Calculated properties

SrCaP2 (P-62m), N on P's site, site 4h at 1/3 2/3 0.31 / r²SCAN+rVV10 with HSE06 band edges (remark: further charges may be stable) / emission width at 300 K (electron capture at charge +1): 0.33 eV
beta-silicon nitride, Pt-on-Si substitution / r²SCAN with HSE06 band edges / emission width at 300 K (hole capture at charge -2): 0.64 eV